DFT results

SCAN predicts that simple cubic Sb (remark: doubtful) has a density of states within about 0.2 eV of the Fermi level of 0.489 states/eV per atom.

DFT-LDA predicts that Al₃Cu₂Ir [Cmmm, No. 65] (+3.6% isotropic strain within the (001) plane) has a density of states within about 0.2 eV of the Fermi level of 0.271 states/eV per atom, an energy relative to the unstrained cell of 18.37 meV/atom and a mean in-plane stress, positive in tension of 6.596 GPa.

DFT-LDA gives HfTi4N5 [C2/m] a density of states within about 0.2 eV of the Fermi level of 0.402 states/eV per atom.

DFT (PBEsol) predicts that IrTi₂HfSi₄ [Pm, No. 6] (-1.2% isotropic strain within the (001) plane) has a density of states within about 0.2 eV of the Fermi level of 0.491 states/eV per atom.

DFT (PBEsol) gives AlIn₂Sb₃ [P3̄m1, No. 164] a density of states within about 0.2 eV of the Fermi level of 0.577 states/eV per atom, a shear modulus (Hill average) of 12.39 GPa, a Young's modulus (Hill average) of 34.74 GPa, an elastic constant C11 of 76.90 GPa, an elastic constant C12 of 47.07 GPa and an elastic constant C13 of 54.50 GPa.

DFT-LDA predicts that GeSiCSn [Pmm2, No. 25] has a density of states within about 0.2 eV of the Fermi level of 0.274 states/eV per atom and a mean Fermi velocity of 8.225 10⁵ m/s.

r2SCAN meta-GGA predicts that NdLaCrGa6 [F-43m] has a density of states within about 0.2 eV of the Fermi level of 0.687 states/eV per atom, a spin polarisation near the Fermi level of 36.69 % and a largest spin moment on one atom of 3.034 μB.

DFT (PBEsol) predicts that GaPtRuMn [F4̄3m, No. 216] has a density of states within about 0.2 eV of the Fermi level of 0.613 states/eV per atom, a mean Fermi velocity of 1.999 10⁵ m/s, a spin polarisation near the Fermi level of 90.87 % and a largest spin moment on one atom of 3.343 μB.